Calculated properties

Formula; Case; Functional; Formation energy [eV/atom]
Sn2ZrS6; two-dimensional (2D) nanosheet; PET-OMat-S (machine-learned potential); -0.74